Computed values

BEEF-vdW gives CdGaAsS in R3m (remark: doubtful: the gap is so narrow that the bands may be inverted) a CBM effective mass of 0.03 m0.